First-principles data

aqueous [Co(C10H8N2)(H2O)4]²⁺, octahedral, quartet, ligand bound by 2 ring N; ligand, in any protonation state: 2,2′-bipyridine | B3LYP-D4/C-PCM with no outer waters | d(Co–N_ring) 2.104 Å | shortest Co–OH2 bond length 2.136 Å | longest Co–O(H2O) bond 2.166 Å